Hf4Ni3Zn (P4/mmm) by DFT-LDA -> DOS within ~0.2 eV of EF 0.805 states/eV per atom
HfO6TiZr (I4mm) by DFT (r2SCAN) -> lattice parameter a 3.524 Å, c 14.96 Å, density 7.397 g/cm3, average nearest-neighbor distance 2.147 Å
Sb4Sc5Se (Immm) by DFT (r2SCAN) -> ΔHf -1.27 eV atom⁻¹
NiTa (Pm-3m) by WC -> DOS within ~0.2 eV of EF 1.336 states/eV per atom, ⟨vF⟩ 3.437 10⁵ m/s
Nb2Se8VW (Pmm2) by HSE06+D3(BJ) (remark: doubtful: it includes the strain energy of another functional's geometry) -> ΔHf -0.84 eV atom⁻¹
CNVZr (R3m), under uniaxial strain of -0.5% in the [0001] direction by DFT (r2SCAN) -> lattice parameter a 3.123 Å, c 15.09 Å, density 6.572 g/cm3, average nearest-neighbor distance 2.161 Å, shortest V–neighbor distance in the first coordination shell 2.106 Å, first-shell V bond distance (max.) 2.171 Å
Bi2CaMn2 (P-3m1) by DFT (r2SCAN) (remark: not the ground state) -> total magnetic moment per atom 1.97 Bohr magnetons per atom
Ge2Te5 (C2/m), applied [100]–[010] shear of +5.4% by DFT (PBEsol) -> computed electronic band gap 0.00 eV
Ga3Al3As2Sb4 (P3m1), -1.6% biaxial strain in the (10-10) plane by PET-OMat-S+D3(BJ) (machine-learned potential) -> strain energy 4.914 meV per atom, half-trace of the in-plane stress tensor (compression negative) -1.840 GPa
C6HfZr5 (C2/m) by PET-MAD-S 1.6 (machine-learned potential) -> V/N 13.1 Å³ per atom
Cd4PbS5 (R3m) by PET-OMat-S (machine-learned potential) (remark: without LO-TO splitting) -> highest optical phonon frequency at Γ 285 cm⁻¹
MoNb7 (P4/mmm), (110) biaxial strain, ε = -1.5% by PET-MAD-S 1.6 (machine-learned potential) -> V/N 17.7 Å³ per atom
HfPd9Ga2 (P4/mmm) by DFT (r2SCAN) -> density 11.72 g/cm3, average nearest-neighbor distance 2.736 Å, lattice parameter a 3.944 Å, c 11.62 Å, ⟨dNN⟩ (Ga site, 12-fold coordination) 2.762 Å
VW3Se5Te3 (P3m1) by DFT (PBEsol) (remark: doubtful: it includes the strain energy of another functional's geometry) -> ΔHf -0.19 eV atom⁻¹
Zn7S2Te5 (R3m) by DFT (PBEsol) -> ΔHf -0.46 eV atom⁻¹
In4GaN5 (I-4), +1.2% biaxial strain in the (001) plane by PET-OMat-S+D3(BJ) (machine-learned potential) -> strain energy 2.161 meV per atom, half-trace of the in-plane stress tensor (compression negative) 1.890 GPa
La2Pt3RhSi4 (P-4m2) by PBEsol+DMFT -> maximum dynamically screened moment of a d shell in the paramagnetic state 0.151 μ_B, highest instantaneous on-site magnetic moment of the d electrons 1.192 μ_B, quasiparticle mass renormalisation 1.064
Cs2In3I2Br3 (C2/m) by LAK -> direction-averaged hole mass mh (harmonic mean) 0.959 m₀
CoGa2NiZr8 (P422) by MACE-MPA-0 (machine-learned potential) -> lowest zone-center optical phonon frequency (negative if imaginary) 79.45 cm⁻¹
Cd2S7Zn5 (R3m) by PET-OMat-S (machine-learned potential) -> B0 62 GPa
MgNa2S3SeZr (P1) by HSE12s (remark: doubtful: it includes the strain energy of another functional's geometry) -> energy per atom referenced to the Pm atomic arrangement -4.902 meV per atom
CNTaZr (R-3m), at the lattice parameters of TaNbCN by DFT (PBEsol) -> DOS within ~0.2 eV of EF 0.265 states/eV per atom
Pd10S7Se (P1), under uniaxial strain of -2% in the [010] direction by PET-OMat-S (machine-learned potential) -> V/N 17.2 Å³ per atom
Cu3InS4Sr (Ama2) by rSCAN (remark: doubtful: it includes the strain energy of another functional's geometry) -> ΔHf -0.89 eV atom⁻¹